Calculated properties

C13H12F3NO2 (P21, #4) was studied in hybrid DFT (HSE06), where its theoretical minimum direct energy gap equals 4.47 eV and its theoretical fundamental gap including spin–orbit effects equals 4.40 eV. Within r²SCAN+rVV10, KIn2I3 (I4/mmm) is found to have a theoretical minimum direct energy gap of 1.76 eV and a theoretical fundamental gap including spin–orbit effects of 1.68 eV. Rb2PuO2Cl4 (C2/m, #12) was studied in r²SCAN+rVV10, where its theoretical minimum direct energy gap equals 1.35 eV and its theoretical fundamental gap including spin–orbit effects equals 1.27 eV. Eu2GeSe4 (P21/m, #11) was studied in hybrid DFT (HSE06), where its theoretical minimum direct energy gap equals 1.60 eV.